* CuAgZn6 (space group P-6m2, #187): r2SCAN reflectance at a wavelength of 450 nm 70 %, reflectance at a wavelength of 550 nm 63 %, reflectance at a wavelength of 633 nm 52 %, reflectance at a wavelength of 650 nm 49 %